Calculated properties

Compound, Case, Method, Remark, "lg of the substrate-to-substrate uptake rate ratio, W(110) divided by SiO2, T = 150 °C", "lg of the substrate-to-substrate uptake rate ratio, W(110) divided by SiO2, T = 250 °C", "lg of the substrate-to-substrate uptake rate ratio, W(110) divided by SiO2, T = 350 °C"
clean W(110) surface versus an a-SiO2 surface with 4.1 OH groups per nm², "initial uptake of HfCl4 after the inhibitor C6H6 (100 Pa; a layer with a one-molecule gap in each cell wherever it stays), precursor at 10 Pa", transition-state theory on optB88-vdW//r2SCAN+rVV10 (no better than guessing on published processes), "r2SCAN+rVV10 missed its lab check on sticking probabilities; first steps on ideal surfaces, not a film's selectivity; one patch of a glass that a learned potential made; the slab has a lower form; this approach missed its lab check on selectivity; uptake on W(110) may be too high", 0.0, 0.0, 0.1